Compound & Space group & Method & Result \\
\hline
Cs2CeGe3O9 & P63/m, hexagonal & r2SCAN & m* of holes parallel to the (001) plane 18 m_e; effective mass of holes in the c direction 2.4 m_e \\
orthorhombic MgNiF$_4$ & Cmmm & r2SCAN+U & effective mass of holes in the c direction 5.3 m_e; hole eff. mass (b direction) 19 m_e; m$_h$* along a 19 m_e \\
hexagonal MoO$_3$ & P6/mmm & r2SCAN & m* of holes parallel to the (001) plane 3.1 m_e; effective mass of holes in the c direction 1.2 m_e \\
monoclinic Cs$_3$KCd$_2$Pb$_2$ & Pm & r2SCAN & hole effective mass at 10° from [10−1] 1.4 m_e; hole eff. mass (b direction) 2.5 m_e; hole effective mass at 14° from [101] 4.1 m_e \\
Ba5V5O14 & C2/m & r2SCAN+U & m$_h$* along a 1.4 m_e; hole eff. mass (b direction) 2.3 m_e; effective mass of holes in the c direction 40 m_e \\
Y2SiS5 & P21/c & r2SCAN & effective mass of holes at 17° to the a-axis 1.1 m_e; hole eff. mass (b direction) 2.2 m_e; valence-band hole effective mass at an angle of 17° to the reciprocal axis c* 5.2 m_e \\
olivine-type BeAl$_2$O$_4$ & - & r2SCAN & m$_h$* along a 0.86 m_e; hole eff. mass (b direction) 3.6 m_e; effective mass of holes in the c direction 4.2 m_e \\
triclinic C$_{22}$H$_{28}$N$_4$O$_6$ & P-1 & r2SCAN+rVV10 & effective mass of holes at 2° to the a-axis 49 m_e \\
orthorhombic PbAsO$_2$Cl & P2$_1$2$_1$2$_1$ & r2SCAN & effective mass of holes in the c direction 3.9 m_e; m$_h$* along a 6.3 m_e; hole eff. mass (b direction) 7.8 m_e \\
Ca3P2F & C2/c & r2SCAN & hole eff. mass (b direction) 0.76 m_e; hole eff. mass (31° from bc-plane normal) 1.5 m_e; hole effective mass at 10° from [10−1] 7.4 m_e \\
C7H12O6 & P21 & r2SCAN+rVV10 & hole eff. mass (b direction) 3.8 m_e; hole effective mass along [101] 5.9 m_e \\
trigonal SnSb$_4$Te$_7$ & P-3m1 & r2SCAN+rVV10 & m* of holes parallel to the (001) plane 0.085 m_e; effective mass of holes in the c direction 0.26 m_e \\